formula & symmetry & case & observed & method & remark & result \\
\hline
MgMn$_{2}$Au$_{2}$Sn & Imm2 & - & - & r²SCAN & not the ground state & mean distance from Au to its 6 nearest neighbours 2.707 Å \\
RbYS2 & P63/mmc & +2.25% biaxial strain in the (10-10) plane, other dimensions held & - & r2SCAN50+SOC & - & theoretical smallest direct gap 6.612 eV; energy relative to the unstrained cell 9.370 meV/atom; mean in-plane stress, positive in tension 2.342 GPa \\
Ba$_{4}$Sr$_{2}$Se$_{3}$Te$_{3}$ & P-1 & - & - & r²SCAN & - & density 4.865 g/cm³; mean distance to the nearest neighbour 3.291 Å; lattice constant a 8.245 Å; lattice constant b 8.245 Å; lattice constant c 8.259 Å; mean distance from Ba to its 6 nearest neighbours 3.397 Å \\
TaMo$_{7}$ & P4/mmm & - & - & SOGGA11 & - & density of states within about 0.2 eV of the Fermi level 0.538 states/eV per atom \\
CuIn4AlTe8 & P-42m & - & - & HSE06 & - & theoretical smallest direct gap 1.178 eV \\
Ru$_{3}$Ga & Fm-3m & - & - & WC & - & density of states within about 0.2 eV of the Fermi level 0.910 states/eV per atom; mean Fermi velocity 2.301 10⁵ m/s; spin polarisation near the Fermi level -14.80 %; largest spin moment on one atom 0.910 μB \\
LaBiO$_{2}$Se & P2$_{1}$/m & ε_[001] = -3%, uniaxial & - & PBEsol & without LO-TO splitting & highest zone-center phonon 444 cm-1 \\
Li$_{3}$Nb$_{3}$Fe$_{2}$OsSn$_{3}$ & Imm2 & - & - & PBEsol & - & shear modulus (Hill average) 79.88 GPa; Young's modulus (Hill average) 206.2 GPa; highest zone-centre vibration of the computed cell 473.2 cm⁻¹; energy of mixing from LiNbFeSn and LiNbOsSn in the F-43m structure 5.653 meV/atom; Poisson's ratio (Hill average) 0.290; longitudinal speed of sound in a polycrystal 5.461 km/s \\
KBeP & P-6m2 & - & - & PBEsol & without LO-TO splitting & highest zone-center phonon 617 cm-1 \\
ZrGa$_{2}$Ge & I4/mmm & - & - & LDA & - & volume 16.6 Å³/atom \\
hexagonal-diamond Ge & P63/mmc & -2% uniaxial strain along [1-100] & - & LDA & - & lowest optical phonon at the zone centre (negative if imaginary) 48.50 cm⁻¹ \\
ZnSiPSb & Cc & (001)-plane biaxial strain: +1.5%, cell clamped out of plane & - & r²SCAN & - & theoretical band gap 1.07 eV \\
LiAg$_{2}$SbS$_{4}$ & I-4 & - & - & DD-r2SCANH & - & theoretical smallest direct gap 2.307 eV \\
Sn$_{4}$SSe$_{2}$Te & R3m & - & - & optB88-vdW & doubtful: the gap is so narrow that the bands may be inverted & electron effective mass 0.15 m_e \\
cobalt digermanide & I4/mcm & - & - & RPA@r2SCAN & - & formation energy -0.03 eV/atom \\
Sc2O3 & P63/mmc & - & Sc2O3 (C-type (bcc), Ia-3): formation enthalpy = -1909 kJ/mol, or -3.957 eV/atom (298.15 K) & HSE06 & - & formation energy -3.63 eV/atom \\
AgCuCdSnSeS$_{3}$ & P1 & (010)-plane biaxial strain: +1.5% & - & r2SCAN+D3(BJ)-ATM & - & volume 23.5 Å³/atom \\
Mg$_{2}$YCo$_{2}$ & I4/mmm & - & - & PBEsol & - & bulk modulus 76 GPa \\
Ta$_{3}$CuZn$_{2}$ & P4/mmm & - & - & PBEsol & - & lowest optical phonon at the zone centre (negative if imaginary) 79.14 cm⁻¹ \\
HfFe$_{4}$Au & F-43m & - & - & MACE-MPA-0 (machine-learned potential) & - & lowest optical phonon at the zone centre (negative if imaginary) 93.05 cm⁻¹ \\
Ga5Sb3Se3 & Pmm2 & on the lattice of Al5Sb3Se3 & - & PBEsol & doubtful: the gap is so narrow that the bands may be crossed or inverted & theoretical band gap 0.02 eV \\
antiperovskite Sc$_{3}$InN & - & - & - & PET-OMAD-S (machine-learned potential) & - & longitudinal speed of sound in a polycrystal 6.508 km/s; transverse speed of sound in a polycrystal 3.980 km/s; elastic Debye temperature 506.8 K \\
BaPdO3 & P63mc & - & - & PBEsol & - & bulk modulus 69 GPa \\
BaNbAuAs$_{2}$ & I-4m2 & - & - & AM05 & - & density of states within about 0.2 eV of the Fermi level 0.875 states/eV per atom \\